Computed values

GGA-PBEsol predicts that the Σ3 (112)[1-10] symmetric tilt grain boundary in rock-salt MgO (remark: not checked against measurements) has a separation work of 3.06 J/m^2.
HSE06-D3//r2SCAN+rVV10 predicts that HNCO bound to hydroxylated α-Al2O3(0001), areal density of bridging OH 15.3/nm² (adsorbed as the whole molecule, 0.73 per square nanometre) (remark: not checked against measurements) has an adsorption energy, negative when adsorption is favourable of -0.69 eV.
optB88-vdW on rev-vdW-DF2 geometries predicts that an ordered monolayer of the sulfonic acid C4H10O3S (R-SO3H → RSO3* + H*, R = butyl, H* on a surface anion) on bare monoclinic HfO2(001) (2.53 molecules per nm², 2 per cell) (remark: this kind of calculation missed its lab check; such changes were mostly too negative; includes a rearrangement of the surface) has a coating-induced work function change Δφ from the vacuum level shift under flat-band conditions of -1.44 eV.
r2SCAN+rVV10 gives Si substituting for Hf at the 180° domain wall on (010) in ferroelectric orthorhombic (Pca2_1) HfO2 (with the tetragonal pattern kept and the polar layers in register, at -1% biaxial strain across the polar axis, charge 0, defect at (0, 0, 0) of the non-polar parent's cell, one defect per 53 Å² of wall) (remark: not checked against measurements) a magnitude of the defect energy difference between the two domains of 0.000 eV.
HSE predicts that P at the Al position in aluminum nitride (charge -1, spin 1/2, about Cs symmetry, nucleus: N with 4 Al at 1.88 to 1.91 Å, 3.29 Å from the atom with the most spin, mean of 2 alike) (remark: this charge is never the stable one) has a smallest-magnitude principal value of the ¹⁴N hyperfine tensor of 3.38 MHz, a nitrogen-14 hyperfine interaction tensor eigenvalue with the middle absolute value of 3.39 MHz, a ¹⁴N HFC tensor principal value of greatest magnitude of 5.38 MHz and a core spin-polarisation contribution to the ¹⁴N Fermi contact term of -0.47 MHz.
RPBE on rescaled r2SCAN geometries predicts that a freestanding (100) thin film (t = 0.72 nm) of nickel monoaluminide (Pm-3m, No. 221) (5 atomic layers, Al-terminated on both sides, ordered O adlayer of 6.1 atoms/nm² on the top surface) (remark: this method missed its lab check on elements' work functions) has an average work function of the top and bottom surfaces of 4.59 eV.
PBE0-D3(BJ)//ωB97X-D3(BJ) gives the gas-phase ion-pair dissociation e⁻ + SiClBr → SiBr⁺ + Cl⁻ + e⁻ (remark: not checked against measurements) a thermochemical threshold at 0 K of 8.22 eV.
B2GP-PLYP-D3(BJ)//ωB97X-D3(BJ) gives the gas-phase dissociative ionization e⁻ + CoCp2 → CoCp + Cp⁺ + 2 e⁻ (remark: not checked against measurements; a ground state's spin is unsure) a thermochemical threshold at 0 K of 11.85 eV.